{"formula": "InNi2Np2", "sg": "No. 127", "case": "(100) surface plane, thickness t = 3.5 Å", "xc": "DFT (r2SCAN)", "remark": "not the ground state", "E_vac − EF [eV]": 2.70}
{"formula": "CoIr3Si2", "sg": "No. 26", "xc": "r2SCAN+rVV10", "density of states N(E) averaged over approximately EF ± 0.4 eV [states/eV per atom]": 0.510, "near-EF spin polarization [%]": -3.28, "maximum atom-resolved spin moment [μ_B]": 1.533}
{"formula": "GaRhRuTa", "sg": "No. 119", "case": "(100) surface plane, thickness t = 4.1 Å", "xc": "DFT (r2SCAN)", "average distance from each atom to its closest neighbor [angstrom]": 2.582, "height difference between the highest and lowest nuclei in the film [angstrom]": 2.379, "shortest interatomic distance [angstrom]": 2.539}
{"formula": "HgMgTe2", "sg": "No. 15", "xc": "r2SCAN+SOC", "formation energy from the elements [eV atom⁻¹]": -0.57}
{"formula": "MoO6Rh2", "sg": "No. 136", "case": "(001) surface plane, thickness t = 9.0 Å", "xc": "DFT (r2SCAN)", "E_vac − EF [eV]": 4.27}
{"formula": "Mg9Sr3Zn2", "sg": "No. 71", "case": "neutral strontium vacancy (17-fold site), supercell of 42 atoms", "xc": "r2SCAN+D3(BJ)+SOC", "density of states N(E) averaged over approximately EF ± 0.4 eV [states/eV per atom]": 0.509}
{"formula": "Sr8MgIn2", "sg": "Immm", "xc": "DFT (PBEsol)", "lowest optical phonon frequency at Γ (imaginary shown as negative) [cm^-1]": 33.10}
{"formula": "Se3TeZn4", "sg": "No. 25", "case": "neutral tellurium vacancy, 32-atom supercell, elemental reference states", "xc": "r2SCAN+rVV10+SOC", "formation energy [eV]": 2.05}